| formula | case | functional | remark | harmonic frequency [cm^-1] |
|---|---|---|---|---|
| amorphous SiO2 surface model (OH coverage = 4.1 nm⁻²) | band of the Si-O stretch of OH bonded to Si (mixed with the bend of OH bonded to Si; motion of the slab's own bonds; the higher in wavenumber of 2 such; one mode per cell) at the reacting site before the step O-H* + O-SiCl3* → (O)2SiCl2* + HCl (earlier: SiCl4 binds at O-H and loses Cl as HCl), 1.5 nm² supercell | DFT-PBEsol | such values missed their lab check in r2SCAN+rVV10; one small patch, and a learned potential made the glass | 1025 |